Computed values

r2SCAN predicts that ordered Hf$_{0.6}$Zr$_{0.4}$N in Immm, no. 71 has a lattice constant a of 3.210 Å, a lattice constant b of 4.543 Å, a lattice constant c of 16.07 Å, a density of 11.17 g/cm³, a mean distance to the nearest neighbour of 2.256 Å and a shortest distance from N to its first shell of neighbours of 2.236 Å.

GFN1-xTB (tight binding) gives CSi7 in P3m1 a volume of 19.3 Å³/atom.

PET-MAD-S 1.6 (machine-learned potential) predicts that Cu$_{3}$BiPAs$_{2}$ in P$\bar{6}$m2, no. 187 has a formation energy of 0.59 eV/atom.

PBEsol predicts that HfMo5N6 in C2/m has a density of states within about 0.4 eV of the Fermi level of 0.371 states/eV per atom.

MACE-MPA-0 (machine-learned potential) gives β-silicon nitride (-0.8% biaxial strain in the (10-10) plane) an energy relative to the unstrained cell of 2.040 meV/atom and a mean in-plane stress, positive in tension of -3.905 GPa.

SevenNet-0 (machine-learned potential) gives cadmium copper tungsten oxide (CdCuW$_{2}$O$_{8}$) in P2, no. 3 a lowest optical phonon at the zone centre (negative if imaginary) of 65.84 cm⁻¹.

LDA predicts that cadmium copper oxide (CdCuO$_{2}$) in P3m1, no. 156 (+2.4% uniaxial strain along [0001], other dimensions held) has a theoretical band gap of 0.00 eV.

HSE06@PBE predicts that Mg3CdN2I2 in Cmm2 (remark: doubtful: the step to a band edge, which was taken from another method's bands, may not hold here) has a theoretical band gap of 1.66 eV.

LDA gives Pb2Bi2Te5 in P-3m1 a volume of 33.1 Å³/atom.

PBE gives tungsten trioxide in R$\bar{3}$c, no. 167 a density of 6.852 g/cm³ and a lattice constant a of 5.413 Å. Measurements on WO3 (P21/c) find a density of 7.16 g/cm³ (crystalline, approximate).

PBE+D3(BJ) gives MoW3S8 in Imm2 (-1.2% uniaxial strain along [001]) an energy relative to the unstrained cell of 1.967 meV/atom and a uniaxial stress, positive in tension of -2.914 GPa.

LAK predicts that Ti2MoN3 in I4/mmm (at 16 GPa) has a volume of 9.5 Å³/atom.

PBE gives body-centered cubic molybdenum a density of states within about 0.2 eV of the Fermi level of 0.618 states/eV per atom and a mean Fermi velocity of 8.074 10⁵ m/s.

MACE-MPA-0 (machine-learned potential) gives NbIn$_{7}$ intermetallic in Im$\bar{3}$m, no. 229 a volume of 24.4 Å³/atom.

PBEsol predicts that dicobalt silicide in P6$_{3}$/mmc, no. 194 has a density of states within about 0.2 eV of the Fermi level of 0.882 states/eV per atom.

r2SCAN+rVV10 predicts that sulfur in Pm$\bar{3}$m, no. 221 (remark: doubtful) has a mean Fermi velocity of 15.60 10⁵ m/s.

LDA predicts that potassium hexafluorohafnate in C2/c, no. 15 (remark: doubtful) has a hole mass (harmonic mean over directions) of 6.189 m_e.

LDA gives CuN2 in Cmcm (at 20 GPa) a density of states within about 0.2 eV of the Fermi level of 0.441 states/eV per atom.

LDA gives ordered Sn$_{0.25}$Ge$_{0.75}$Te$_{0.25}$Se$_{0.75}$ in Pm, no. 6 a volume of 24.0 Å³/atom.

PET-OMat-S (machine-learned potential) gives sodium hafnium molybdenum oxide (Na$_{2}$HfMoO$_{6}$) in R3, no. 146 (+0.5% uniaxial strain along [1-100]) a volume of 12.3 Å³/atom.

LDA gives Ga$_{3}$PAsSb in P3m1, no. 156 (-0.75% biaxial strain in the (0001) plane) an energy relative to the unstrained cell of 1.287 meV/atom and a mean in-plane stress, positive in tension of -1.208 GPa.

PBEsol predicts that hafnium titanium iridium silicide (Hf$_{2}$TiIrSi$_{4}$) in Pm, no. 6 (-1.5% uniaxial strain along [010]) has a volume of 15.3 Å³/atom.

PBEsol gives ZrHf2NbN4 in Cmmm (-1.2% uniaxial strain along [010]) a theoretical band gap of 0.00 eV.

PBEsol gives Au$_{2}$GaBC$_{2}$ in P$\bar{6}$m2, no. 187 (remark: doubtful) a formation energy of 1.06 eV/atom.

PBEsol gives zinc silicon nitride in R3m, no. 160 (+1.2% biaxial strain in the (0001) plane) a theoretical smallest direct gap of 0.576 eV.

PET-OMAD-S (machine-learned potential) gives NiCu$_{2}$Zn intermetallic in P4/mmm, no. 123 (+1.5% uniaxial strain along [001]) a lowest optical phonon at the zone centre (negative if imaginary) of 162.8 cm⁻¹.

SevenNet-l3i5 (machine-learned potential) gives Hf2Ag in I4/mmm a formation energy of -0.12 eV/atom.

MACE-MPA-0 (machine-learned potential) gives ordered Sn$_{0.5}$Si$_{1.5}$GeC in P3m1, no. 156 an elastic constant C44 of 2.89 GPa.

PBEsol gives indium gallium antimonide (InGa$_{2}$Sb$_{3}$) in Imm2, no. 44 (-2% biaxial strain in the (001) plane) a lattice constant a of 4.328 Å, a lattice constant b of 12.99 Å, a lattice constant c of 6.371 Å, a density of 5.746 g/cm³, a mean distance to the nearest neighbour of 2.655 Å and a shortest distance from Sb to its first shell of neighbours of 2.628 Å.

r2SCAN predicts that ErCuSn intermetallic in F$\bar{4}$3m, no. 216 (on the lattice of ErAuSn) has a net magnetic moment of 0.96 μB/atom.

PBE gives Ag2FBr in Pmmn a volume of 20.0 Å³/atom.

r2SCAN+D3(BJ) predicts that tetragonal bismuth oxyiodide (+1.6% biaxial strain in the (001) plane, other dimensions held) has an energy relative to the unstrained cell of 5.390 meV/atom and a mean in-plane stress, positive in tension of 2.269 GPa.